compound & system & functional & mean Bader net atomic charge on beryllium [e] & mean Bader net atomic charge on hafnium [e] & mean Bader net atomic charge on oxygen [e] \\
\hline
beryllium-doped HfO₂, monoclinic P21/c polymorph, 3.12% cation-site substitution, 1.56% of O sites vacant as compensation & coherent with the (001) plane of the polar phase at +2% biaxial strain, in its own most stable orientation, one SQS supercell (Hf₃₁BeO₆₃) & r²SCAN+rVV10 & 1.76 & 2.72 & -1.37 \\